Compound; System; Functional; Remark; Result
aluminium nitride; Na(Al), charge +1, spin 3/2, about C3v symmetry, nucleus: Na with 4 N at 2.19 to 2.22 Å, part of the defect, 2.19 Å from the atom with the most spin; hybrid DFT (HSE06); -; "CQ(²³Na) -2.17 MHz; EFG asymmetry (Vxx − Vyy)/Vzz 0.00; ∫(ρ↑ − ρ↓) dV over the atom's Voronoi cell 0.077 electrons; integrated s spin density inside the atomic PAW sphere -0.008 electrons; local p-channel spin population (PAW-sphere projection) 0.034 electrons"
amorphous-phase La2Si2O7; reaction La-O + H2S → La-SH + H-O of one molecule with one La-O bond, at one 2.41 Å bond picked for a low transition state, with the attacked La bonded to 7 O, and the leaving O to 1 Si and 2 La at angles of 97° and 121° to the bond; rev-vdW-DF2 on r2SCAN+rVV10 geometries; "barely checked against measurements; a learned potential made the glass; other bonds change too; probably about 0.2 eV too low, to judge by coupled cluster on molecules; the search is unsure in glasses with a metal; the attacked bond doesn't fully break"; energy of the transition state with respect to the separated reactants (free molecule and glass) -0.35 eV
amorphous InGaZnO_x (In/Ga/Zn molar ratio 1/3/6); In atom (bonded to 5 O at 2.04 to 2.35 Å), defect-free, quenched sample 5; r2SCAN with semicore states; "such values missed their lab check, which had only other elements; a learned potential made the glass"; ¹¹⁵In nuclear quadrupole coupling constant (C_Q) -147 MHz
unsupported 8-cation-layer (011) slab cleaved from ferroelectric o-Hf0.5Zr0.5O2 (Pca21); polar axis c, Hf and Zr in alternate planes, with 1 × (O added as a peroxide) on each face per 37 Å² cell, faces named by its polarization as cut; HSE06 on r2SCAN+rVV10 geometries; "not checked against measurements; the film left that phase as it relaxed, and what it became depends on the search; the bare film is only metastable"; oxygen adsorption energy E_ads per adatom in the peroxo configuration, with respect to the clean film and O2 (exothermic if negative) -0.686 eV
F diffusion along the Σ13 (431)[-111] symmetric tilt grain boundary in bcc W; -; DFT-PBEsol; the same calculation in r2SCAN missed its lab check; "energy of substitutional F relative to the lowest-energy F configuration there 0.66 eV; energy difference between interstitial F and the most stable state of F there 0.00 eV"
ZnO (wurtzite), Na content 16.7% and In content 16.7% of cation sites; stress-free, one quasi-random Zn32Na8In8O48 cell, uniform polarization reversal through the layered hexagonal structure; r2SCAN+rVV10; -; "volume per cation site (TS) 24.50 Å3; c/a ratio at the transition state 1.320; calculated energy band gap (at the transition state) 0.70 eV"
low-cristobalite SiO2(101) with 4.9 NH2 per square nanometre; etch step (*O)3Si(NH2) + HCl(g) → (*O)3SiCl + NH3(g) (HCl replacing NH2), 1.63 nm² cell; r2SCAN+rVV10; the surface is metastable, as it has a lower form; change in perpendicular dipole moment per cell from the starting surface to the end of the step (positive towards the vacuum, any evolved gas removed) -0.43 e Å
nitrogen substituting for oxygen together with added hydrogen near the amorphous Al2O3/amorphous InGaZnO4 interface; 2.5 Å into the amorphous InGaZnO4 from interface 1; HISS; "one site in one model; the passivant doesn't stay bonded at the defect; includes a wider rearrangement of the stack; an unsure charge correction; the same calculation in HSE06 missed its lab check"; (+6/0) charge transition level above the VBM of amorphous InGaZnO4 2.52 eV
uncovered, distorted (100) face of TaN in its cubic phase; S atom (bonded to 2 H, and to Ta of the surface) of intact adsorbed H2S, coverage 0.65 per nm²; RPBE ΔSCF on r2SCAN+rVV10 geometries; "not checked against measurements; the thin slab distorts; the surface is metastable, as it has a lower form; the slab is probably too thin, so it may be 0.4 eV off; at best metastable, as a reacted form is lower"; XPS chemical shift of S 2p3/2 vs. S bonded to 2 H in H2S(g) (adsorbate-free surface work function added) -2.63 eV
α-gallia; S(O), neutral, 1e20 defects/cm³, 300 K, relaxation-time approximation; PBEsol (partly with r2SCAN force constants) + T-matrix and Boltzmann transport; the same calculation in r2SCAN missed its lab check; "frequency below which phonons contribute 50% of κL 2.4 THz; MFP at the 50% point of the phonon thermal conductivity accumulation function 65 nm"
amorphous Ga-Zn-O with Ga:Zn = 1:1; "Zn atom (bonded to 4 O; 3.88 Å from the defect) at interstitial H (charge -1; as H on metal; nearest metals Zn at 1.7 Å, Zn at 1.7 Å, Zn at 2.8 Å, Zn at 3.1 Å and Ga at 3.2 Å)"; DFT (r2SCAN); "not checked against measurements; a learned potential made the glass; usually not the lowest form at this charge; without the cell's charged background, about 0.2 eV higher per unit of positive charge; with the core hole its sign may differ"; "Zn 1s BE shift (initial state only) vs. mean Zn BE of the defect-free film 0.34 eV; initial-state Zn 1s core-level binding energy shift relative to the same atom in the defect-free structure 0.02 eV"
otherwise H-covered Si(001)-2×1; gain peak (mostly the antisymmetric Ge-H stretch of GeH2 bonded to Ge and Si) in the infrared difference spectrum (after less before, reacting groups only, field normal to the surface, 20 cm-1 line width) of the step Ge2H6(g) → Ge2H5* + H* (at the two atoms of one dimer (bare Si and bare Si)), 2.4 nm² cell; r2SCAN+rVV10; the product may have lower forms; harmonic vibrational frequency 2112 cm-1